Simulation summary

BuNH2 adsorbed on amorphous Al2O3 with 7.2 OH per nm², coverage 0.90 per nm², intact / ωB97M-V//r²SCAN+rVV10 (remark: not checked against measurements; one small patch, and a learned potential made the glass; the surface is metastable, as it has a lower form) / electronic adsorption energy ΔE_ads, exothermic negative -1.74 eV
HBr adsorbate on monoclinic HfO2(001) bearing 7.6 bridging F per nm² from fluorination, coverage 0.95 per nm², intact / HSE06-D3//r²SCAN+rVV10 (remark: not checked against measurements; one of several forms of this termination; the surface is metastable, as it has a lower form; at best metastable, as a reacted form is lower in r2SCAN+rVV10) / electronic adsorption energy ΔE_ads, exothermic negative -0.61 eV
acetylacetone (enol) adsorbed on α-cristobalite SiO2(101) with 4.9 single silanols per nm², coverage 0.61 per nm², intact / RPA@PBEsol//r²SCAN+rVV10 (remark: the same calculation in CCSD(T)-corrected RPA+rSE missed its lab check) / electronic adsorption energy ΔE_ads, exothermic negative -0.83 eV
Ta(NtBu)(NEt2)3 adsorbed on hydroxylated monoclinic ZrO2(-111), with 4.5 bridging OH per nm², coverage 0.56 per nm², intact / HSE06-D3//r²SCAN+rVV10 (remark: not checked against measurements) / electronic adsorption energy ΔE_ads, exothermic negative -1.85 eV
acetic acid adsorbed on amorphous Si2N2O with 1.7 NH2, 3.4 OH and 3.4 NH per nm², coverage 0.85 per nm², intact / rev-vdW-DF2//r²SCAN+rVV10 (remark: not checked against measurements; one small patch, and a learned potential made the glass; the surface is metastable, as it has a lower form) / electronic adsorption energy ΔE_ads, exothermic negative -0.97 eV
AlH(N(CH3)2)2 adsorbed on Al-terminated θ-CuAl2(001) / r²SCAN+rVV10//rev-vdW-DF2 (remark: the same calculation in rev-vdW-DF2 missed its lab check) / adsorbate binding energy (negative = attractive) -2.95 eV / formation energy referenced to solid Al and gas-phase CH4, NH3 and H2 1.28 eV
NH3 adsorbate on a Mo/Si-terminated (110) slab of tetragonal MoSi2 / optB88-vdW//rev-vdW-DF2 (remark: the same calculation in rev-vdW-DF2 missed its lab check) / adsorbate binding energy (negative = attractive) -1.19 eV
CH3CCH adsorbed on Mo(111) / optB88-vdW//rev-vdW-DF2 (remark: the same calculation in rev-vdW-DF2 missed its lab check) / adsorbate binding energy (negative = attractive) -2.95 eV / formation energy relative to CH4(g) and H2(g) 1.82 eV